Fe₂CdSi (#123) by r²SCAN (remark: doubtful: it relaxed to a cell whose proportions differ from the given one's by over 8%) → bulk modulus 122 GPa
Sc4AuCu2Zn (R-3m) by PET-MAD-S 1.6 (machine-learned potential) → formation energy from the elements -0.47 eV per atom